Task: estimate the PBEsol result for Lu$_2$GeTe in I-42d.
Answer: hole effective mass (harmonic mean over directions) 0.443 m_e

Q: What does r²SCAN give for Y$_4$Si$_5$Ge in C2/m (+1% axial strain in the [001] direction)?
A: The d$_{max}$ from Si to its first coordination shell is 3.027 Å and the mean transverse normal strain is -0.214 %.

Task: estimate the r²SCAN result for Al$_3$PAs$_2$ in P-3m1.
Answer: V/N 17.4 A^3/atom

Task: estimate the PBEsol+DMFT result for Fe$_2$CoPt$_8$ intermetallic in C2/m.
Answer: computed band gap E$_g$ 0.00 eV

Task: estimate the r²SCAN result for MnFePtNi$_5$ intermetallic in Amm2 (with the lattice vectors of MnFeCoNi$_5$).
Answer: net spin moment 1.33 μB per atom

Q: What does HSE06+D3 give for TiS3 in P21/m (+1.8% shear strain between [100] and [010])?
A: The computed lowest direct bandgap is 1.042 eV, the E$_{strained}$ − E$_{unstrained}$ is 0.700 meV/atom and the σ$_{shear}$ is 0.661 GPa.
When unstrained TiS3 (P21/m) is measured, the band gap is 1.3 eV.

Q: What does r²SCAN give for Cr$_3$Pt$_4$ intermetallic in I4/mmm (with the lattice vectors of Cr$_3$Rh$_4$)?
A: The ⟨d$_{NN}$⟩ is 2.542 Å and the average distance from the Pt site to its 12 nearest neighbors is 2.670 Å.

Task: estimate the LDA result for C$_2$Cl$_4$N$_3$P in Cmcm (remark: doubtful: it includes the strain energy of another functional's geometry).
Answer: E$_f$ -0.40 eV/atom

Q: What does r²SCAN give for Co$_2$Al$_3$ intermetallic in P-3m1 (biaxial ε$_∥$ = +1%, (11-20) plane)?
A: The strain along the (11-20) plane normal is -0.673 %.

Q: What does r2SCAN+D3(BJ) give for C$_{11}$H$_6$ClO$_3$P in P-1 (remark: doubtful: two programs disagree under rVV10)?
A: The lattice constant a is 6.950 Å.

Q: What does PET-OMat-S (machine-learned potential) give for PdAu$_2$CuIn$_2$ intermetallic in P3m1?
A: The V/N is 17.9 A^3/atom.

Q: What does PBEsol give for MgNbFeAl intermetallic in F-43m?
A: The bulk elastic modulus is 149 GPa.

Task: estimate the r²SCAN result for MgSr$_2$BN$_3$ in P4/mmm.
Answer: V/N 15.9 A^3/atom

Task: estimate the r²SCAN result for MnRuRhGe (manganese ruthenium rhodium germanide) in F-43m (biaxial ε$_∥$ = -2%, (001) plane).
Answer: electronic density of states near the Fermi level (within about 0.2 eV) 0.524 states/eV per atom, mean Fermi velocity ⟨v$_F$⟩ 2.823 10⁵ m/s, spin polarisation near the Fermi level 88.50 %, largest on-site spin moment 3.546 Bohr magnetons, E$_{strained}$ − E$_{unstrained}$ 10.95 meV/atom and mean in-plane stress σ$_∥$ (positive = tensile) -6.351 GPa

Q: What does r²SCAN give for Bi$_2$YInO$_6$ (bismuth yttrium indium oxide) in Pc (biaxial ε$_∥$ = -1.2%, (001) plane) (remark: doubtful)?
A: The hole effective mass (harmonic mean over directions) is 2.224 m_e.

Q: What does PBEsol give for Au$_6$Al intermetallic in R-3 (at 20 gigapascals) (remark: doubtful: two programs disagree under PBEsol)?
A: The index of refraction at 193 nm is 1.530.